## Si(111):Cl, one Cl on each top Si atom, after substituting F for 2.6 Cl per nm², reaction Cl(surface) + 1/2 F2(g) → F(surface) + 1/2 Cl2(g), periodic surface cell, 1.15 nm² in area
rev-vdW-DF2//r²SCAN+rVV10 results
remark: r2SCAN+rVV10 missed its lab check on metals
cumulative average reaction energy up to this coverage, starting from zero: -1.99 eV